Simulation summary

We ran LAK on r2SCAN geometries on a Zn atom (with a share of the trapped electrons; neighbours O at 2.02, 2.04 and 2.08 Å; nearest metal In at 2.63 Å; 2.39 Å from the defect) at interstitial H (charge -1; as a hydroxyl; nearest metals Ga at 2.2 Å, Zn at 2.4 Å, Ga at 2.4 Å, In at 2.9 Å and Ga at 3.0 Å) in amorphous InGaZnO4 (remark: such values missed their lab check; a learned potential made the glass; metals trap two of the electrons, and in HSE06 such forms are almost never as stable as charge +1; includes a lasting rearrangement of the glass) and found that its quadrupole coupling C_Q of ⁶⁷Zn is 48.3 MHz and its field-gradient asymmetry η is 0.08.